{"formula": "C2NYZr5", "sg": "No. 156", "xc": "rev-vdW-DF2", "net magnetic moment μ [μB per atom]": 0.00}
{"formula": "Am2CN2O2", "sg": "No. 164", "xc": "r²SCAN", "net magnetic moment μ [μB per atom]": 0.00}